Formula	Symmetry	System	Method	First inflection of the N K edge in HSE06 [eV]	First peak of the N K edge in HSE06 [eV]	Cross-section at the first peak of the N K edge in HSE06 [Mb]	Tallest peak of the N K edge in HSE06 [eV]
Li2TaN2F	No. 59	element: N, hole: whole	HSE06, with a whole hole	396.9	397.65	1.143	403.0